Zr2V2C3Si (space group Imm2) by r²SCAN -> crystal density 5.746 g/cm³, average nearest-neighbor distance ⟨dNN⟩ 2.126 Å, a 4.612 Å, cell parameter along the b axis 4.705 Å, c lattice constant 9.282 Å, average distance from the V site to its 6 nearest neighbors 2.298 Å
Ca4Te3O (space group Pm-3m) by r²SCAN -> crystal density 4.002 g/cm³, average nearest-neighbor distance ⟨dNN⟩ 3.072 Å, a 6.144 Å, average bond length from O to its 6 closest atoms 3.072 Å, average bond length from Te to its 6 closest atoms 3.072 Å
VZnO3 (space group Cmcm, #63) by r²SCAN -> crystal density 3.925 g/cm³, average nearest-neighbor distance ⟨dNN⟩ 1.817 Å, a 5.263 Å, cell parameter along the b axis 10.14 Å, c lattice constant 5.211 Å, average distance from the Zn site to its 5 nearest neighbors 2.030 Å
Cd6Se2TeS3 (space group P1, #1) by PBEsol -> crystal density 5.366 g/cm³, average nearest-neighbor distance ⟨dNN⟩ 2.563 Å, a 7.363 Å, cell parameter along the b axis 7.367 Å, c lattice constant 7.372 Å, average distance from the Cd site to its 4 nearest neighbors 2.609 Å
ordered Ge1.5Sn0.5O3 (space group R-3, #148) by PBEsol -> crystal density 5.920 g/cm³, average nearest-neighbor distance ⟨dNN⟩ 1.977 Å, a 5.425 Å, c lattice constant 14.28 Å, average distance from the Ge site to its 6 nearest neighbors 2.189 Å
CoCaGeSi2 (space group I4mm, #107) by r²SCAN -> crystal density 4.651 g/cm³, average nearest-neighbor distance ⟨dNN⟩ 2.390 Å, a 4.042 Å, c lattice constant 9.958 Å, average distance from the Co site to its 5 nearest neighbors 2.245 Å
MnScRbCl6 (space group P312, #149) by HSE06 -> crystal density 2.388 g/cm³, average nearest-neighbor distance ⟨dNN⟩ 2.597 Å, a 6.596 Å, c lattice constant 7.347 Å, average distance from the Rb site to its 6 nearest neighbors 3.335 Å
Ge2As2O (space group Cmc21) by HSE06 -> crystal density 4.698 g/cm³, average nearest-neighbor distance ⟨dNN⟩ 2.053 Å, a 10.67 Å, cell parameter along the b axis 6.584 Å, c lattice constant 6.259 Å, average distance from the As site to its 3 nearest neighbors 2.450 Å
CoSnO3 (space group R-3) by HSE06 -> crystal density 6.586 g/cm³, average nearest-neighbor distance ⟨dNN⟩ 2.035 Å, a 5.289 Å, c lattice constant 14.09 Å, average distance from the Co site to its 6 nearest neighbors 2.152 Å
SrZn2GeSi (space group I4mm) by r²SCAN -> crystal density 5.407 g/cm³, average nearest-neighbor distance ⟨dNN⟩ 2.658 Å, a 4.364 Å, c lattice constant 10.29 Å, average distance from the Zn site to its 4 nearest neighbors 2.564 Å
ordered InP0.5Sb0.5 (space group I-42d, #122) by r²SCAN -> crystal density 5.275 g/cm³, average nearest-neighbor distance ⟨dNN⟩ 2.639 Å, a 6.236 Å, c lattice constant 12.38 Å, average bond length from P to its 4 closest atoms 2.579 Å
AlNaCs2H6 (space group Fm-3m, #225) by r²SCAN -> crystal density 3.371 g/cm³, average nearest-neighbor distance ⟨dNN⟩ 2.116 Å, a 8.591 Å, average bond length from Cs to its 12 closest atoms 3.058 Å
NaLi3Sn2O6 (space group P1) by r²SCAN -> crystal density 4.182 g/cm³, average nearest-neighbor distance ⟨dNN⟩ 1.971 Å, a 5.751 Å, cell parameter along the b axis 5.852 Å, c lattice constant 5.952 Å, average bond length from Na to its 5 closest atoms 2.316 Å
CuAgSiSe3 (space group P21) by HSE06 -> crystal density 5.261 g/cm³, average nearest-neighbor distance ⟨dNN⟩ 2.351 Å, a 6.936 Å, cell parameter along the b axis 6.533 Å, c lattice constant 6.975 Å, lattice parameter β (conventional cell) 119.4 degrees
MnCoRhTa (space group I-4m2, #119) by PBEsol -> crystal density 12.67 g/cm³, average nearest-neighbor distance ⟨dNN⟩ 2.635 Å, a 3.755 Å, c lattice constant 7.394 Å, average distance from the Co site to its 12 nearest neighbors 2.641 Å
Tl2PbI3Cl (space group Cm) by PBEsol -> crystal density 5.862 g/cm³, average nearest-neighbor distance ⟨dNN⟩ 3.073 Å, a 16.49 Å, cell parameter along the b axis 4.581 Å, c lattice constant 8.936 Å, lattice parameter β (conventional cell) 120.0 degrees